Calculated properties

Compound	Symmetry	Functional	Remark	Result
KSc12Te15	P-62m	r²SCAN+rVV10	-	Wulff-averaged surface energy 0.39 J m⁻²; area fraction of the dominant facet family in the Wulff shape 62 %; Wulff shape flatness 3.03; elongation ratio of the Wulff shape 1; sphericity of the equilibrium crystal shape 0.73; energy of formation of a 5 nm nanocrystal -1.285 eV per atom
CuIn11W12O48	Cm	r²SCAN+U	the magnetic order is undecided	net magnetic moment μ 0.1 μB/atom